Computed values

Fr<sub>2</sub>CuTaS<sub>4</sub> [C2]
functional: r²SCAN+rVV10
magnetic moment: 0.00 μB per atom

Rb<sub>2</sub>LiFeF<sub>6</sub> [P4/mmm], transition: Néel
functional: r²SCAN+U fit to orders, Monte Carlo
Néel temperature from energy mapping: 151 K